Within r²SCAN, Ti₂Ni₃Zn₂ (R-3m, #166) is found to have a plasma energy of 2.97 eV, an rms band velocity at the Fermi level of 2.92 ×10⁵ m/s, a ρ0λ product of 18.0 ×10⁻¹⁶ Ω m², an ωp,min of 2.82 eV, a maximum plasma energy ħω_p of 3.25 eV and a product of bulk resistivity and mean free path (ρ0λ) along the optimal axis of 13.5 ×10⁻¹⁶ Ω m².
Y₂Ir₅B₄ (Fmmm, #69) was studied in r²SCAN, where its interband ε2 at 3 eV equals 13 and its interband ε2 at 5 eV equals 9.1.
Mg₂Ga₂SeS₄ (P-3m1, #164) was studied in r2SCAN+rVV10, where its Mg-site Vzz equals -0.065 ×10²¹ V/m², its asymmetry parameter of the electric field gradient at Mg equals 0.00, its magnitude of CQ(Mg) equals 0.312 MHz, its highest ν_NQR(Mg) equals 0.094 MHz, its Ga-site Vzz equals -6.97 ×10²¹ V/m² and its asymmetry parameter of the electric field gradient at Ga equals 0.00.
Within r²SCAN, Sc3CoBi (P21/m) is found to have an average net Bader charge per Sc atom of 1.28 e, an average net Bader charge per Co atom of -1.91 e and an average net Bader charge per Bi atom of -1.94 e.